Compound  Space group  System  Method  Remark  Result
ordered Hf0.5Zr0.5N  I41/amd  -  DFT-r2SCAN  -  average DOS within approximately ±0.4 eV of the Fermi level 0.310 states/eV per atom
pyrite-type silicon diarsenide  Pa-3  -  DFT-PBEsol  -  average DOS within approximately ±0.4 eV of the Fermi level 0.207 states/eV per atom
InMg2  P-62m  -  DFT-PBEsol  -  average DOS within approximately ±0.4 eV of the Fermi level 0.382 states/eV per atom
HfTiCSi  Pmc21  -  optB88-vdW  -  average DOS within approximately ±0.4 eV of the Fermi level 0.364 states/eV per atom
WMoGeSi3  Amm2  neutral W-on-Mo antisite, 36-atom cell  DFT-r2SCAN  -  average DOS within approximately ±0.4 eV of the Fermi level 0.119 states/eV per atom
ordered Hf0.8Zr0.2N  Immm  oxygen replacing nitrogen (ON) (site 3 of 3), 20% O doping  DFT-PBE  -  average DOS within approximately ±0.4 eV of the Fermi level 0.353 states/eV per atom
CHgSeSi  -  neutral silicon vacancy (VSi) in a sheet, +1.5% in-plane biaxial strain, 36-atom supercell  DFT-PBE  -  average DOS within approximately ±0.4 eV of the Fermi level 0.349 states/eV per atom
PtSe3TeZr  P3m1  neutral antisite selenium on the platinum sublattice (SePt), calculated in a cell of 24 atoms  PBE+D3(BJ)  doubtful: the average over energy may be far from the value at the Fermi level itself, and can even change the other way  average DOS within approximately ±0.4 eV of the Fermi level 0.282 states/eV per atom
Ag3Co3Sb2  P4mm  neutral antimony vacancy (VSb) (13-fold site), calculated in a cell of 32 atoms  DFT-PBEsol  -  average DOS within approximately ±0.4 eV of the Fermi level 0.941 states/eV per atom; spin polarization ratio near the Fermi energy -49.76 %; total magnetization of the cell 15.87 Bohr magnetons; maximum atom-resolved spin moment 1.639 Bohr magnetons
Al3Hf2Pd  R-3m  -  DFT-PBEsol  -  average DOS within approximately ±0.4 eV of the Fermi level 0.793 states/eV per atom
CoNiSi4  P4/mmm  neutral Co vacancy, 24-atom cell  DFT-PBE  -  average DOS within approximately ±0.4 eV of the Fermi level 0.230 states/eV per atom
Co2Fe2Ni7Pt  Pmm2  copper replacing nickel (CuNi) (site 4 of 7), 14.3% Cu doping  DFT-PBE  -  average DOS within approximately ±0.4 eV of the Fermi level 0.988 states/eV per atom; spin polarization ratio near the Fermi energy -57.66 %; total magnetization of the cell 13.04 Bohr magnetons; maximum atom-resolved spin moment 2.816 Bohr magnetons
YRu3B2  P6/mmm  -  DFT-r2SCAN  -  average DOS within approximately ±0.4 eV of the Fermi level 0.632 states/eV per atom
CoFe14Pd  Pm-3m  -  WC  -  average DOS within approximately ±0.4 eV of the Fermi level 0.864 states/eV per atom; spin polarization ratio near the Fermi energy -6.16 %; maximum atom-resolved spin moment 2.517 Bohr magnetons
tetragonal tungsten disilicide  I4/mmm  vanadium replacing tungsten, substituted fraction x = 1/9  DFT-PBE  -  average DOS within approximately ±0.4 eV of the Fermi level 0.176 states/eV per atom
rhodium metal (Rh)  P63/mmc  neutral monovacancy (VRh) (site 2 of 2), calculated in a cell of 36 atoms  DFT-PBEsol  -  average DOS within approximately ±0.4 eV of the Fermi level 1.471 states/eV per atom